Task: estimate the r²SCAN+U+rVV10 result for Ag2Cl8NiRb3 (P-3m1).
Answer: zz component of the Ag electric-field-gradient tensor in its principal axis system -10.9 ×10²¹ V/m², asymmetry parameter η of the Ag EFG tensor 0.00, zz component of the Ni electric-field-gradient tensor in its principal axis system 0.27 ×10²¹ V/m², asymmetry parameter η of the Ni EFG tensor 0.00, size of the Ni NMR quadrupolar coupling CQ 1.07 MHz and max. NQR freq. (Ni) 0.536 MHz

Task: estimate the r²SCAN result for BaO6PtTa (P312).
Answer: zz component of the Ba electric-field-gradient tensor in its principal axis system -10.5 ×10²¹ V/m², asymmetry parameter η of the Ba EFG tensor 0.03, size of the Ba NMR quadrupolar coupling CQ 59.8 MHz, max. NQR freq. (Ba) 29.9 MHz, zz component of the Ta electric-field-gradient tensor in its principal axis system 15.9 ×10²¹ V/m² and asymmetry parameter η of the Ta EFG tensor 0.05

Task: estimate the r²SCAN result for IrLaO3 (Pnma).
Answer: zz component of the La electric-field-gradient tensor in its principal axis system -8.58 ×10²¹ V/m², asymmetry parameter η of the La EFG tensor 0.18, size of the La NMR quadrupolar coupling CQ 42.7 MHz and max. NQR freq. (La) 9.12 MHz

Q: What does r²SCAN+rVV10 give for C17H15N3OS (P-1)?
A: The zz component of the O electric-field-gradient tensor in its principal axis system is 13.0 ×10²¹ V/m², the asymmetry parameter η of the O EFG tensor is 0.12, the size of the O NMR quadrupolar coupling CQ is 8.06 MHz, the max. NQR freq. (O) is 2.41 MHz, the zz component of the S electric-field-gradient tensor in its principal axis system is -22.8 ×10²¹ V/m² and the asymmetry parameter η of the S EFG tensor is 0.74.

Q: What does r²SCAN give for C2NOTi4 (R-3m)?
A: The zz component of the C electric-field-gradient tensor in its principal axis system is 0.14 ×10²¹ V/m², the asymmetry parameter η of the C EFG tensor is 0.00, the zz component of the O electric-field-gradient tensor in its principal axis system is -0.34 ×10²¹ V/m², the asymmetry parameter η of the O EFG tensor is 0.00, the size of the O NMR quadrupolar coupling CQ is 0.209 MHz and the max. NQR freq. (O) is 0.063 MHz.

Task: estimate the r²SCAN result for La2Ga3Al5 (Ibam).
Answer: zz component of the La electric-field-gradient tensor in its principal axis system 3.44 ×10²¹ V/m², asymmetry parameter η of the La EFG tensor 0.08, size of the La NMR quadrupolar coupling CQ 17.1 MHz and max. NQR freq. (La) 3.67 MHz

Q: What does r²SCAN give for La2Sc3Si4 (P21/c)?
A: The zz component of the La electric-field-gradient tensor in its principal axis system is 10.3 ×10²¹ V/m², the asymmetry parameter η of the La EFG tensor is 0.55, the size of the La NMR quadrupolar coupling CQ is 51.2 MHz and the max. NQR freq. (La) is 10.6 MHz.

Q: What does r²SCAN+U+rVV10 give for K4MnCl6 (Im-3m)?
A: The zz component of the K electric-field-gradient tensor in its principal axis system is -2.15 ×10²¹ V/m², the asymmetry parameter η of the K EFG tensor is 0.00, the size of the K NMR quadrupolar coupling CQ is 3.14 MHz, the max. NQR freq. (K) is 1.57 MHz, the zz component of the Mn electric-field-gradient tensor in its principal axis system is 0.00 ×10²¹ V/m² and the zz component of the Cl electric-field-gradient tensor in its principal axis system is 3.47 ×10²¹ V/m².